DFT results

Tl3V2F7 (I4/mmm) / r²SCAN+U shifted to the HSE06 gap / theoretical onset above band gap: 0.29 eV / onset of direct absorption at 10 per μm: 5.25 eV / direct absorption at 589 nm: 0.47 per μm / efficiency of an ideal solar cell 0.5 μm thick by direct absorption: 13.9 %
zinc-blende Ge₀.₅Si₀.₅ / HSE06 / theoretical band gap: 1.1 eV [expt.: Ge0.5Si0.5 (alloy, amorphous): optical gap 1.45 eV (film, hydrogenated a-Si,Ge:H, about 50 at.% Ge, glow discharge, Tauc plot)]
Au3Ga2Sn (Pmma) / r2SCAN / field gradient Vzz (Sn): 8.05 ×10²¹ V/m² / field gradient's asymmetry (Sn): 0.24
As1 Bi1 C2 Sc4 (P6̄m2) / r2SCAN / theoretical band gap with spin-orbit coupling: 0.00 eV
Ca3 Mo2 O12 Si3 (Ia3̄d) / r²SCAN+U / gap slope with pressure: 10.6 meV/GPa / theoretical gap slope with log volume: -1.54 eV / theoretical least direct gap slope with log volume: -1.48 eV / log moment slope with log volume: 0.05 / hydrostatic bulk modulus: 146 GPa
As2 O6 Tl3 Y1 (P3̄m1) / r2SCAN / hole mass (in the ab plane): 2.1 m_e / hole mass (along c): 0.63 m_e
K1 O8 P1 Sb2 (C2/c) / r2SCAN / electrons per atom (filled shells, P 3p): 1.1 / band centre from the valence band top (filled shells, P 3p): -5.50 eV / electrons per atom (filled shells, O 2p): 5.1 / band centre from the valence band top (filled shells, O 2p): -2.48 eV
distrontium cerate (Pbam) / r2SCAN / elastic constant (C11): 198 GPa / elastic constant (C12): 66.6 GPa / elastic constant (C13): 60.0 GPa / elastic constant (C22): 128 GPa / elastic constant (C23): 79.8 GPa / elastic constant (C33): 211 GPa
Co1 Y2 Zr1 (Pnma) / r2SCAN / magnetisation: 0.040 T / spin polarisation at Fermi level: 15 %
Cu1 Sn1 Te2 (P2/m) / r²SCAN+rVV10 / band centre from the Fermi level (filled shells, Te 5s): -11.46 eV / electrons per atom (filled shells, Te 5p): 4.4 / band centre from the Fermi level (filled shells, Te 5p): -2.95 eV
Co2 In3 La3 (C2/m) / r2SCAN / resistivity times mean free path along worst axis: 40.8 ×10⁻¹⁶ Ω m²
Li4MnNb2WO12 (P1) / r²SCAN+U / electron mass (at 9° from c): 0.63 m_e / electron mass (at 16° from [1−10]): 1.6 m_e / electron mass (at 18° from [110]): 1.9 m_e
Ac1 Cu2 Ga1 S4 (I222) / r²SCAN shifted to the HSE06 gap / refractive index at 589 nm (along a): 2.82 / refractive index at 589 nm (along b): 2.79 / refractive index at 589 nm (along c): 2.73
Ag5S (Cmmm) / r2SCAN / interband ε2 (0.5 eV): 8.3 / interband ε2 (0.75 eV): 9.1 / interband ε2 (1 eV): 12 / interband ε2 (1.25 eV): 14 / interband ε2 (1.5 eV): 16 / interband ε2 (2 eV): 18
Cu1 Ru1 Y1 (Cmcm) / r2SCAN / states at the Fermi level: 0.63 per eV per atom
C₆H₃N₅ (P2₁/c) / r²SCAN+rVV10 / mean Bader charge (C): 0.43 e / mean Bader charge (H): 0.16 e / mean Bader charge (N): -0.61 e